DFT results

When tetragonal silver mercury iodide is calculated with G0W0 from r²SCAN, before the exciton, the calculated G₀W₀ quasiparticle gap (excitonic effects neglected) is 2.57 eV.
When beryllium arsenide in No. 137 is calculated with r²SCAN+rVV10, the theoretical density is 3.99 g/cc, the energy relative to the most stable decomposition products is -28 meV atom⁻¹ and the E_coh is 3.73 eV/atom.
When cubic perovskite CsHgF3 in No. 221 is calculated with G0W0 from r²SCAN (with r²SCAN's spin-orbit coupling added), the calculated smallest direct gap from G0W0 with spin-orbit coupling is 5.70 eV and the calculated G₀W₀+SOC gap difference Eg(direct) − Eg(fundamental) is 2.37 eV.
When yttrium oxyselenide in No. 164 is calculated with PBE, the ΔEf is -3.1 eV/atom.
We ran r²SCAN+rVV10 on MgTiVO4 in No. 91 and found that its cell volume per atom is 11 Å³/atom.
We ran r2SCAN on BaBi2O4 in No. 12 and found that its theoretical density is 7.04 g/cc and its E_coh is 4.28 eV/atom.
We ran r²SCAN+U on Na3Fe4O8 in No. 12 and found that its cell volume per atom is 11 Å³/atom.
We ran HSE06 on AuGaI4 in No. 82 and found that its cell volume per atom is 42 Å³/atom.